{"formula": "Zr5Ir3", "sg": "#193", "xc": "r2SCAN", "mass per unit volume [g/cm^3]": 11.10, "decomposition energy (negative if stable) [meV/atom]": 10, "E_coh per atom [eV/atom]": 7.04, "N(EF) [per eV per atom]": 0.83}